Computed values

When an N atom (in C6H17HfN2O2; bonded to 2 C and Hf; one of 2 alike) of the adsorbed product of the step O-Hf(NEtMe)3* + H2O2 → O-Hf(NEtMe)2(OOH)* + HNEtMe (earlier: Hf(NEtMe)4 binds at O-H and loses NEtMe as HNEtMe) on SiO2(101) (α-cristobalite, single SiOH: 4.9 nm⁻²) (θ = 0.61 nm⁻²) is calculated with r2SCAN on r2SCAN+rVV10 geometries (remark: the product may have lower forms), the ground-state q_Bader(N) is -1.29 e, the N Bader charge (core-hole state, incl. hole charge) is -1.19 e, the adsorbate's uptake of Bader electrons in response to core ionisation (overstates the charge transfer) is 0.12 and the peak-to-peak variation of the initial-state nitrogen 1s shift among like atoms is 0.22 eV.